Computed values

Crystal & Symmetry & Case & Method & Average volume per atom [Å³ per atom] \\
\hline
Ti$_{8}$N$_{5}$ & P$\bar{4}$m2 & ε$_{biax}$ = -1.5% in the (100) plane & DFT (r2SCAN) & 11.4 \\
Ga$_{3}$AlP$_{3}$As & R3m & ε$_{biax}$ = -1.5% in the (11$\bar{2}$0) plane & GFN1-xTB (tight binding) & 21.9 \\